Simulation summary

rhombohedral LAO [R-3c] by HSE06 -> lattice thermal conductivity in its best direction at 300 K by the Boltzmann equation in HSE06 10.73 W/(m K)
TiGeO4 [P2/c], temperature: 300 by HSE06 -> lattice thermal conductivity in its best direction at 300 K by the Boltzmann equation in HSE06 12.40 W/(m K), mean lattice thermal conductivity with one isotope of each element at 300 K by the Boltzmann equation in HSE06 10.18 W/(m K), share of the heat-carrying phonons' scattering that is by four-phonon collisions at 300 K by the Boltzmann equation in HSE06 4.7 %, free path beyond which half of the heat is carried at 300 K by the Boltzmann equation in HSE06 31.8 nm, lattice thermal conductivity along a at 300 K by the Boltzmann equation in HSE06 9.88 W/(m K), lattice thermal conductivity along b at 300 K by the Boltzmann equation in HSE06 7.98 W/(m K)